Calculated properties

Calculations on magnesite (magnesium carbonate) in R-3c (+3.6% axial strain in the [11-20] direction) with GGA-PBE yield a mean transverse strain ε_trans of -0.883 %.

With LDA, we obtain for Ge4S2SeTe in C2/m a formation energy of -0.32 eV/atom.

Calculations on W2MoS6 in P3m1 (+1.5% equibiaxial strain in (0001)) with PET-MAD-S 1.6+D3(BJ) (machine-learned potential) yield a lowest q = 0 optical phonon frequency ν_opt (minus sign if imaginary) of 22.63 cm-1.

Calculations on Ir3CoAl6 in P3m1 with r²SCAN yield a density of states within about 0.2 eV of the Fermi energy of 0.546 states/eV per atom.